HSE06 hybrid DFT run on Ag₃KCs₂C₆ in No. 12 (remark: doubtful: it includes the strain energy of another functional's geometry) finished: mixing enthalpy with respect to P4/mmm CsAgC₂ and P4/mmm KAgC₂ = 9.883 meV atom⁻¹
WC run on CsK2Ag3C6 in C2/m (remark: doubtful: it includes the strain energy of another functional's geometry) finished: mixing enthalpy with respect to P4/mmm CsAgC₂ and P4/mmm KAgC₂ = 12.29 meV atom⁻¹